First-principles data

Task: estimate the PBEsol result for Ti3VC2N2 [Cmmm].
Answer: ρ(300 K) 23 μΩ·cm